Computed values

Calculations on Y3Sc2 (space group R-3m) with GGA-PBEsol yield a heat of formation of 0.1 eV/atom. With DFT-LDA, we obtain for ScNi2Sb (space group Fm-3m) a heat of formation of -0.6 eV/atom. Calculations on ordered Ga0.5Al0.5P0.25As0.75 (space group Pmm2) with GGA-PBEsol yield a heat of formation of -0.4 eV/atom. Calculations on CrRu6Pd2 (space group Immm) with MS-B86bl (remark: doubtful: it includes the strain energy of another functional's geometry) yield a heat of formation of 0.1 eV/atom. Calculations on ordered In0.5Ga2.5S4 (space group P2/m) with DFT-LDA (remark: doubtful: it includes the strain energy of another functional's geometry) yield a heat of formation of -0.7 eV/atom. With HSE, we obtain for MnCuO2 (space group I4122) a heat of formation of -1.1 eV/atom. With GGA-PBEsol, we obtain for AlB2-type YB2 (space group P6/mmm) a heat of formation of -0.6 eV/atom. With GGA-PBEsol, we obtain for Hf7NbIn4 (space group Cm) (remark: doubtful: it relaxed to a cell whose proportions differ from the given one's by over 8%) a heat of formation of -0.2 eV/atom.